Calculated properties

WMo2S4TeSe, ultrathin sheet by MS2 (remark: doubtful) → conduction band minimum below the vacuum level 3.70 eV
BaZn2P2 (space group P-3m1) by PET-OMat-S (machine-learned potential) → minimum optical phonon frequency ω_min at the Γ point (imaginary modes negative) 76.36 1/cm
Pb2HfTiO6 (space group Pmm2), biaxially strained by +1% in the (001) plane by DFT-PBEsol (remark: without LO-TO splitting) → top zone-centre optical mode 701 1/cm
W2NbCN2 (space group P3m1) by PET-OMAD-S (machine-learned potential) → Hill shear modulus 176.8 GPa, E_VRH 451.5 GPa, single-crystal elastic constant C11 561.8 GPa, single-crystal elastic constant C12 205.5 GPa, single-crystal elastic constant C13 211.3 GPa, single-crystal elastic constant C33 664.5 GPa
Co2TlSe2 (space group I4/mmm) by DFT-PBE → electronic DOS in a window of about ±0.2 eV centered on the Fermi energy 0.711 states/eV per atom, spin polarisation of the electronic states near the Fermi level 25.41 %, largest single-site spin moment (m_max) 0.792 μ_B; vs measured: ordered moment = 0.46 μB (for Co, incommensurate helical structure, moments in ab-plane, neutron diffraction)
Li2NbAsO6 (space group R3) by SevenNet-l3i5 (machine-learned potential) → single-crystal elastic constant C44 15.67 GPa, Poisson's ratio (Hill) 0.314, speed of sound (longitudinal, polycrystalline) 5.405 km/s, isotropic aggregate VS 2.814 km/s, Debye temperature (elastic) 424.2 K
SnBi2Sb2Te7 (space group P-3m1) by PBE+D3(BJ) → atomic volume 32.3 Å3/atom
ZrTiN2 (space group P4/mmm), biaxially strained by -2.4% in the (001) plane by DFT-PBEsol → calculated energy gap 0.00 eV
SrCaZr2O6 (space group Imm2) by DFT (LDA) → atomic volume 13.0 Å3/atom
GaAlInP3 (space group P3m1) by PET-MAD-S 1.6 (machine-learned potential) → minimum optical phonon frequency ω_min at the Γ point (imaginary modes negative) 61.27 1/cm
ZrTi5N6 (space group C2/m), biaxially strained by +2% in the (001) plane by DFT-r2SCAN → atomic volume 10.2 Å3/atom
SnSi3C4 (space group P3m1) by HSE06@PBE → calculated energy gap 1.95 eV